DFT results

In-Ga-Zn oxide (amorphous, 3:1:1 metal atomic ratio), In atom (bonded to 5 O at 2.03 to 2.30 Å), defect-free, quenched sample 4 by r²SCAN with semicore states (remark: such values missed their lab check, which had only other elements; a learned potential made the glass) -> ¹¹⁵In NMR quadrupolar coupling parameter C_Q -216 MHz
amorphous InGaZnO4 of low density (5.53 g/cm³), In atom (bonded to 5 O; 2.70 Å from the defect) at an O vacancy (charge 0; the missing O was bonded to 3 In and 1 Ga; nearest metals In at 1.5 Å, Ga at 1.8 Å, In at 2.6 Å, In at 2.7 Å and Ga at 3.2 Å) by DFT-r2SCAN (remark: such values missed their lab check, which had only other elements; a learned potential made the glass; includes a lasting rearrangement of the glass) -> ¹¹⁵In NMR quadrupolar coupling parameter C_Q -256 MHz, quadrupolar asymmetry parameter ηQ 0.34
indium zinc oxide (amorphous, 1 In per 2 Zn), In atom (bonded to 5 O; to 4 O without the defect; 3.32 Å from the defect) at interstitial H (charge +1; as a hydroxyl; nearest metals Zn at 2.5 Å, Zn at 2.5 Å, In at 2.7 Å, In at 2.9 Å and Zn at 3.1 Å) by DFT-r2SCAN (remark: such values missed their lab check, which had only other elements; a learned potential made the glass; includes a lasting rearrangement of the glass) -> ¹¹⁵In NMR quadrupolar coupling parameter C_Q -160 MHz, quadrupolar asymmetry parameter ηQ 0.56
In-Ga-Zn oxide (amorphous, 2:2:1 metal atomic ratio), In atom (bonded to 6 O at 2.07 to 2.57 Å), defect-free, quenched sample 1 by LAK on r²SCAN geometries (remark: such values missed their lab check, which had only other elements; a learned potential made the glass) -> ¹¹⁵In NMR quadrupolar coupling parameter C_Q 209 MHz
In-Ga-Zn oxide (amorphous, 1:1:4 metal atomic ratio), In atom (with a share of the trapped electrons; neighbours O at 2.14, 2.15, 2.30 and 2.46 Å; nearest metal In at 2.79 Å; 4.9 Å from the defect) at interstitial H (charge -1; as a hydroxyl; nearest metals In at 2.5 Å, Zn at 2.7 Å, Zn at 2.7 Å, Zn at 2.7 Å and Zn at 2.7 Å) by DFT-r2SCAN (remark: such values missed their lab check, which had only other elements; a learned potential made the glass; metals trap two of the electrons, and in HSE06 such forms are almost never as stable as charge +1; includes a lasting rearrangement of the glass) -> ¹¹⁵In NMR quadrupolar coupling parameter C_Q 453 MHz, quadrupolar asymmetry parameter ηQ 0.72
In-Ga-Zn oxide (amorphous, 10:1:1 metal atomic ratio), In atom (bonded to 5 O at 2.08 to 2.21 Å), defect-free, quenched sample 4 by r²SCAN with semicore states (remark: such values missed their lab check, which had only other elements; a learned potential made the glass; the sign means little, as η is near 1) -> ¹¹⁵In NMR quadrupolar coupling parameter C_Q 242 MHz
In-Ga-Zn oxide (amorphous, 3:1:2 metal atomic ratio), In atom (bonded to 6 O at 2.07 to 2.40 Å), defect-free, quenched sample 6 by DFT-r2SCAN (remark: such values missed their lab check, which had only other elements; a learned potential made the glass) -> ¹¹⁵In NMR quadrupolar coupling parameter C_Q 293 MHz, quadrupolar asymmetry parameter ηQ 0.52
In₂O₃ in the amorphous state, In atom (neighbours O at 2.13, 2.24, 2.24, 2.24 and 2.36 Å; H at 1.78 Å; nearest metal In at 3.16 Å; 1.78 Å from the defect) at an O vacancy holding two H (charge 0; as two H on metals; the missing O was bonded to 4 In; nearest metals In at 1.8 Å, In at 2.4 Å, In at 2.5 Å, In at 3.1 Å and In at 3.7 Å) by LAK on r²SCAN geometries (remark: such values missed their lab check, which had only other elements; a learned potential made the glass) -> ¹¹⁵In NMR quadrupolar coupling parameter C_Q -269 MHz, quadrupolar asymmetry parameter ηQ 0.49
amorphous In-Ga oxide (In:Ga = 3:1), In atom (bonded to 6 O at 2.03 to 2.56 Å), defect-free, quenched sample 2 by r²SCAN with semicore states (remark: such values missed their lab check, which had only other elements; a learned potential made the glass) -> ¹¹⁵In NMR quadrupolar coupling parameter C_Q -205 MHz
In-Ga-Zn oxide (amorphous, 2:1:2 metal atomic ratio), In atom (with a share of the trapped electrons; neighbours O at 2.13, 2.17, 2.24 and 2.41 Å; nearest metal Zn at 2.53 Å; 2.88 Å from the defect) at interstitial H (charge -1; as a hydroxyl; nearest metals Zn at 2.6 Å, In at 2.7 Å, In at 2.7 Å, Zn at 2.9 Å and In at 2.9 Å) by HSE06 on r²SCAN geometries (remark: such values missed their lab check, which had only other elements; a learned potential made the glass; it may ionize in a larger cell; metals trap two of the electrons, and in HSE06 such forms are almost never as stable as charge +1) -> ¹¹⁵In NMR quadrupolar coupling parameter C_Q -332 MHz, quadrupolar asymmetry parameter ηQ 0.12
In-Ga-Zn oxide (amorphous, 1:1:2 metal atomic ratio), In atom (with a share of the trapped electrons; neighbours O at 2.19, 2.22, 2.23 and 2.42 Å; nearest metal Zn at 2.85 Å; 3.47 Å from the defect) at an O vacancy holding one H (charge -1; as H on metal; the missing O was bonded to 1 In, 1 Ga and 2 Zn; nearest metals Zn at 2.0 Å, Ga at 2.0 Å, In at 2.1 Å, Zn at 2.3 Å and Zn at 3.4 Å) by LAK on r²SCAN geometries (remark: such values missed their lab check, which had only other elements; a learned potential made the glass; it may ionize in a larger cell; metals trap two of the electrons, and in HSE06 such forms are almost never as stable as charge +1) -> ¹¹⁵In NMR quadrupolar coupling parameter C_Q 384 MHz, quadrupolar asymmetry parameter ηQ 0.59
indium zinc oxide (amorphous, 5 In per 1 Zn), In atom (bonded to 5 O; 3.94 Å from the defect) at interstitial H (charge -1; as a hydroxyl; nearest metals In at 2.6 Å, In at 2.7 Å, In at 2.8 Å, In at 2.9 Å and In at 2.9 Å) by DFT-r2SCAN (remark: such values missed their lab check, which had only other elements; a learned potential made the glass; it may ionize in a larger cell; metals trap two of the electrons, and in HSE06 such forms are almost never as stable as charge +1; includes a lasting rearrangement of the glass) -> ¹¹⁵In NMR quadrupolar coupling parameter C_Q 99 MHz, quadrupolar asymmetry parameter ηQ 0.42